Simulation summary

We ran r2SCAN on an O atom (bonded to 2 Ga and 1 Zn; to 1 In, 2 Ga and 1 Zn without the defect; 2.57 Å from the defect) at interstitial H (charge -1; as a hydroxyl; nearest metals Zn at 2.4 Å, Ga at 2.4 Å, Ga at 2.5 Å, Ga at 2.7 Å and In at 2.9 Å) in amorphous 3:2:1 indium-gallium-zinc oxide (remark: not checked against measurements; a learned potential made the glass; metals trap two of the electrons, and in HSE06 such forms are almost never as stable as charge +1; includes a lasting rearrangement of the glass; without the cell's charged background, about 0.2 eV higher per unit of positive charge; with the core hole its sign may differ) and found that its initial-state ΔBE(O 1s) vs. the O mean in the defect-free film is -0.24 eV and its initial-state contribution to the O 1s binding energy shift, referenced to the same atom with no defect present is -0.31 eV. We ran r2SCAN on an O atom (bonded to 1 In and 2 Ga; 3.37 Å from the defect) at interstitial H (charge +1; as a hydroxyl; nearest metals Ga at 2.4 Å, Ga at 2.5 Å, Ga at 2.6 Å, In at 2.8 Å and Ga at 2.8 Å) in a-In-Ga-O (cation ratio In:Ga = 1:5) (remark: not checked against measurements; a learned potential made the glass; without the cell's charged background, about 0.2 eV higher per unit of positive charge; with the core hole its sign may differ) and found that its initial-state ΔBE(O 1s) vs. the O mean in the defect-free film is -0.17 eV and its initial-state contribution to the O 1s binding energy shift, referenced to the same atom with no defect present is 0.29 eV. We ran r2SCAN on an O atom (bonded to 3 In and 1 Zn; 3.21 Å from the defect) at an O vacancy with two H 4.1 and 4.2 Å away (charge 0; as two H on metals; the missing O was bonded to 4 In; the metals nearest to the vacant site are In at 2.3 Å, In at 2.6 Å, In at 2.6 Å, In at 2.8 Å and Zn at 3.0 Å) in a-In-Zn-O (cation ratio In:Zn = 1:2) (remark: not checked against measurements; a learned potential made the glass; with the core hole its sign may differ) and found that its initial-state ΔBE(O 1s) vs. the O mean in the defect-free film is 0.08 eV and its initial-state contribution to the O 1s binding energy shift, referenced to the same atom with no defect present is 0.14 eV. We ran r2SCAN on an O atom (bonded to 3 Ga; 3.11 Å from the defect) at an O vacancy (charge +2; the missing O was bonded to 2 Ga and 1 Zn; nearest metals Zn at 1.9 Å, Ga at 1.9 Å, Ga at 3.0 Å, Zn at 3.3 Å and Ga at 3.5 Å) in a-Ga-Zn-O (cation ratio Ga:Zn = 2:1) (remark: not checked against measurements; a learned potential made the glass; without the cell's charged background, about 0.2 eV higher per unit of positive charge; with the core hole its sign may differ) and found that its initial-state ΔBE(O 1s) vs. the O mean in the defect-free film is 0.31 eV and its initial-state contribution to the O 1s binding energy shift, referenced to the same atom with no defect present is 0.48 eV.